Computed values

## Ni3AgO2F6 (space group No. 164)
r2SCAN+U results
colour parameter L*: 58
CIELAB a*: -5
CIELAB b*: 33
CIE 1976 a,b chroma: 34